Q: What does RPBE//r²SCAN+rVV10 give for the reaction O-H* + SiHCl3 → O-SiHCl2* + HCl (first ligand exchange) on α-cristobalite SiO2(101) with 4.9 single silanols per nm² (1.63 nm² cell) (remark: r2SCAN+rVV10 missed its lab check on barriers)?
A: The activation barrier (from the adsorbed state) is 0.94 eV, the transition-state energy (relative to the separated reactants) is 1.14 eV, the reverse barrier (from the adsorbed products) is 1.21 eV and the overall barrier (largest rise from any state to a later one, desorption included) is 1.15 eV.

Task: estimate the ωB97M-V//r²SCAN+rVV10 result for the reaction Si2H6(g) + H* → Si2H5* + H2(g) (exchange with a surface group; the molecule's Si atom gives one of its own H atoms to the leaving group, and takes the surface's) at a surface Si atom at a step's edge on hydrogen-passivated silicon (001) 2×1 surface having SB steps without rebonded edge atoms (4.73 nm² cell) (remark: not checked against measurements).
Answer: activation barrier (from the adsorbed state) 2.22 eV, transition-state energy (relative to the separated reactants) 1.80 eV, reverse barrier (from the adsorbed products) 1.97 eV and overall barrier (largest rise from any state to a later one, desorption included) 2.22 eV